Computed values

| formula | symmetry | case | theory | remark | result |
|---|---|---|---|---|---|
| Zr₆BiSb | #187 | - | DFT (LDA) | doubtful: the average over energy may be far from the value at the Fermi level itself, and can even change the other way | density of states within about 0.2 eV of the Fermi level 1.211 states/eV per atom |
| TiBr2 | - | sheet, +2.4% uniaxial strain along a shortest lattice vector, other dimensions held | DFT-PBEsol | - | ionization energy 4.29 eV |
| D022 NbAl₃ | - | - | DFT-PBEsol | - | volume 15.7 Å³ per atom |
| Cu₂InGaSe₄ | #82 | +2% biaxial strain in the (001) plane | RPBE+D3 | - | volume 23.6 Å³ per atom |